Formula  Symmetry  Functional  Hole effective mass mh* harmonically averaged over directions [m0]
MgTl2O2  R-3m  OFR2  0.649